First-principles data

1. zinc-blende aluminum phosphide, Ti_Al center, charge +1: r²SCAN off-center displacement of Ti 0.01 angstrom
2. alpha-gallium oxide, Ti_Ga center, charge +1: r²SCAN off-center displacement of Ti 0.01 angstrom